compound; system; theory; remark; result
gaseous Zr(O)H2; name: dihydridooxozirconium; ωB97X-D3(BJ); -; "Hirshfeld charge of the zirconium atom 0.85 e; Hirshfeld charge of the oxygen atom -0.45 e; Hirshfeld charge on each H atom -0.20 e"
one Mn atom on free-standing monolayer GaS with one S vacancy in the upper face; -; rev-vdW-DF2 on r2SCAN+rVV10 geometries; "not checked against measurements; a trap on the path costs more to leave; from below, a trap on the path costs more to leave; leaving the opening costs more"; "Eb(top→bottom) through the sheet, referenced to the landing site 1.71 eV; bottom-to-top penetration barrier (Eb) from the as-landed adsorbed state 0.38 eV"
Mo/N-terminated β-Mo2N(001) with adsorbed Mo(NH)Cl3; -; RPBE//rev-vdW-DF2; "the same calculation in rev-vdW-DF2 missed its lab check; the program warned about an electronic state"; E_form using solid Mo and HCl, NH3 and H2 gases as references -3.62 eV
Ru (0001), bare; "reaction C4H9S* → C4H9* + S* at a full inhibitor layer of butanethiol (bound by BuSH → C4H9S* + ½ H2; 5.7 per nm²), A = 1.57 nm² per cell"; rev-vdW-DF2//r2SCAN+rVV10; r2SCAN+rVV10 missed its lab check on layers' densities and losses; energy barrier to reaction 0.67 eV
a-SiO2 with 4.1 surface OH sites per nm²; "band of the Si-O stretch of O bonded to Hf and Si (the lower in wavenumber of 2 such; one mode per cell) at the reacting site after the step O-H* + O-Hf(NEtMe)3* → (O)2Hf(NEtMe)2* + HNEtMe (earlier: Hf(NEtMe)4 binds at O-H and loses NEtMe as HNEtMe), in-plane cell area of 1.5 nm²"; DFT (PBEsol); "one small patch, and a learned potential made the glass; the product may have lower forms"; mean bond length ⟨r⟩ of the stretching bonds 1.623 Å
surface-hydroxylated bixbyite Y2O3(111) (3.1 × 10¹⁴ bridging OH/cm²) after HF uptake of 3.1 × 10¹⁴ cm⁻²; removal of one surface atom as H2O(g), surface area of 1.94 nm² per cell; RPBE//r2SCAN+rVV10; "not checked against measurements; a rebuilt layer, which a real surface needn't reach; an upper bound"; lowest-energy removal cost among the sites examined, any ligands taken off the surface 0.71 eV
amorphous In-Ga-Zn oxide (In:Ga:Zn = 1:1:4); "Zn atom (with a share of the trapped electrons; neighbours O at 1.96, 2.00 and 2.08 Å; nearest metal Zn at 2.58 Å; 5.12 Å from the defect) at interstitial H (charge -1; as a hydroxyl; nearest metals Zn at 2.5 Å, In at 2.5 Å, Zn at 2.6 Å, Zn at 2.6 Å and In at 2.7 Å)"; r2SCAN meta-GGA; "a learned potential made the glass; it may ionize in a larger cell; metals trap two of the electrons, and in HSE06 such forms are almost never as stable as charge +1; includes a lasting rearrangement of the glass"; increase in s-electron count within the atomic sphere relative to the same atom without the defect 0.06
short-circuited CoSi2(001)/ZrO2(001)/CoSi2(001) capacitor with a ferroelectric Pca2_1 film and Si-terminated electrodes; ferroelectric: 8 cation layers, single domain, electrodes: fluorite-type CoSi2 strained to the ferroelectric, interfaces: abrupt, polarization reference: cubic fluorite; r2SCAN+rVV10; not checked against measurements; electric field across the film thickness (negative when opposing the polarisation) -0.2 MV/cm
the gas-phase dissociation MnCl(CO)3⁺ → MnCl(CO)2⁺ + CO; -; ωB97M-V//ωB97X-D3(BJ); "not checked against measurements; far from the other functionals"; D(0 K) 0.74 eV
a (100) superlattice of rutile TiO2 and SiO2; 1 and 3 cation planes in turn, stress-free, space group P2/m, the ideal rutile cell's axes; DFT (PBEsol); the same calculation in PBEsol on the r2SCAN+rVV10 structure missed its lab check; "ion-clamped dielectric constant in the a direction 4.28; electronic dielectric constant ε∞ along b 4.40; c-axis electronic dielectric constant 5.23"
interstitial oxygen in low-density amorphous InGaZnO4 (4.75 g/cm³); at a site where it rests at charge 0 as a peroxide ion, with O bonded to Zn at 1.96 Å, Ga at 2.13 Å, and O bonded to Zn at 2.02 Å, In at 2.16 Å; r2SCAN meta-GGA; "a learned potential made the glass; not checked against measurements, and a related check on crystals missed; one site in one model"; trap level Et − Ev (0/2-) 0.77 eV
Al_In with added H near the a-HfO2/a-In3GaZn2O8 interface; 1.5 Å from interface 1 on the amorphous In3GaZn2O8 side; TASK; "one site in one model; one charge is only metastable; the glass itself may hold the carrier; the passivant doesn't stay bonded at the defect; includes a wider rearrangement of the stack; its depth differs with its charge; the same calculation in HSE06 missed its lab check"; +3/+1 CTL referenced to the VBM of amorphous In3GaZn2O8 -0.80 eV
surface reaction CH3CHC(O)CHCHCCH(ads) + O(ads) → CH2CHC(O)CHCHCCH(ads) + OH(ads) on Mo(110); -; rev-vdW-DF2; -; "carbon-hydrogen distance in the activated complex (bond being broken) 1.56 Å; hydrogen-oxygen distance in the activated complex (bond being formed) 1.18 Å; TS imaginary mode frequency with a frozen slab (absolute value) 1152 1/cm; q_ads(TS), net Bader charge -3.12 e; zero-point energy correction to the forward activation energy -0.12 eV"
amorphous In-Ga-Zn oxide (In:Ga:Zn = 1:3:6); O atom (bonded to 1 In and 3 Zn at 1.93 to 2.20 Å), defect-free, quenched sample 2; HSE06 on r2SCAN geometries; "such values missed their lab check; a learned potential made the glass"; electric quadrupole coupling constant C_Q of the O-17 nucleus -2.16 MHz
t-HfO2 (110) slab in vacuum (P42/nmc, 6 cation layers); 1 adsorbed H2O per face per 26 Å² surface unit cell, indices based on a 3.6 × 3.6 × 5.2 Å unit cell; HSE06 on r2SCAN+rVV10 geometries; "not checked against measurements; it may have no barrier to the lower form; sensitive to the arrangement of H; only metastable"; absolute vacuum-level difference between the two surfaces 0.04 eV
w-AlN with 4.17% of the anion sites occupied by C and 4.17% by O; fully relaxed Al48C2N44O2 supercell, single-domain; DFT (PBEsol); not checked against measurements; "piezoelectric constant e33 1.68 C/m²; piezoelectric constant e31 -0.65 C/m²; piezoelectric constant e15 -0.33 C/m²; e31,f -1.18 C/m²"